DFT results

Task: estimate the DFT-PBEsol result for titanium orthosilicate (F-43m) (in the GeSiO4 lattice).
Answer: avg. NN distance at the Ti site (4 neighbors) 1.744 angstrom

Task: estimate the DFT-PBEsol result for TiSi3O8 (P3) (in the GeSi3O8 lattice) (remark: doubtful).
Answer: avg. NN distance at the Ti site (4 neighbors) 1.795 angstrom